Computed values

formula & case & method & remark & result \\
\hline
S at the coincidence interface of Cu(111) with Ti-terminated TiN(111) & substituting on the most open Cu site, one solute atom per 0.66 nm², matched at 4:3 surface cells, rotated by 30°, TiN strained by -2.4% and -2.4% & r2SCAN & not checked against measurements; an idealized interface, with no sites tried inside the TiN & segregation energy from a substitutional site in bulk Cu (negative if bound) -1.16 eV \\
Ta solute atom at the [001] symmetric tilt Σ5 (210) grain boundary in face-centred cubic Cu & areal solute density 1/0.86 nm⁻² & r2SCAN & this method missed its lab check & segregation energy from a substitutional site in bulk Cu (negative if bound) (most stable site) -0.55 eV \\
interfacial S in the Cu(111)/N-TaN(0001) coincidence interface (N-terminated TaN, WC structure type) & Cu replaced by a solute atom 1.4 Å from the interface, coverage one solute per 0.66 nm², 4 and 3 surface cells matched, relative rotation 30°, TaN strained -0.6% and -0.6% & r2SCAN & not checked against measurements; an idealized interface, with no sites tried inside the TaN & segregation energy from a substitutional site in bulk Cu (negative if bound) 0.17 eV \\
S solute at the CSL-matched Cu(111)‖Ti(0001) interface & solute coverage 1 atom per 0.66 nm², 4:3 coincidence cell, 30° rotation, Ti strained -0.6% and -0.6% & PBEsol & not checked against measurements; an idealized interface, with no sites tried inside the Ti & segregation energy from a substitutional site in bulk Cu (negative if bound) (most stable site) -1.16 eV \\
Al at the coincidence interface of Cu(111) with Al-terminated wurtzite AlN(0001) & on the highest-compression Cu site, 1 solute per 0.72 nm², 13:9 surface-cell ratio, 13.9° in-plane rotation, AlN under -2.2% and -2.2% strain & r2SCAN & not checked against measurements; an idealized interface, with no sites tried inside the AlN & segregation energy from a substitutional site in bulk Cu (negative if bound) 0.11 eV \\
Ru at the Cu(111)/3C-SiC(111) coincidence interface with Si-terminated SiC & A = 0.72 nm² per solute, coincidence lattice of 13:9 surface meshes, azimuthal rotation 13.9°, SiC strained by -1.4% and -1.4% & r2SCAN & not checked against measurements; an idealized interface, with no sites tried inside the SiC & segregation energy from a substitutional site in bulk Cu (negative if bound) (most stable site) -1.02 eV \\
tin at the coincidence interface joining Cu(111) to bcc Ta(110) & substituting on the most compressed Cu site, one solute atom per 0.78 nm², matched at 14:10 surface cells, rotated by 10.2°, Ta strained by 3.1% and -2.7% & r2SCAN & not checked against measurements; an idealized interface, with no sites tried inside the Ta & segregation energy from a substitutional site in bulk Cu (negative if bound) 0.14 eV \\
interfacial Ag in the Cu(111)/Si$_3$N$_4$(0001) coincidence interface (beta polymorph of Si$_3$N$_4$) & A = 0.50 nm² per solute, coincidence lattice of 9:1 surface meshes, azimuthal rotation 0°, Si$_3$N$_4$ strained by -0.3% and -0.3% & r2SCAN & not checked against measurements; an idealized interface, with no sites tried inside the Si3N4 & segregation energy from a substitutional site in bulk Cu (negative if bound) (most stable site) -0.29 eV \\
Zr at the coincidence interface of Cu(111) with O-terminated α-quartz SiO2(0001) & one solute atom per 0.66 nm², matched at 4:1 surface cells, rotated by 0°, SiO2 strained by 2.8% and 2.8% & r2SCAN & not checked against measurements; an idealized interface, with no sites tried inside the SiO2 & segregation energy from a substitutional site in bulk Cu (negative if bound) (most stable site) -4.36 eV \\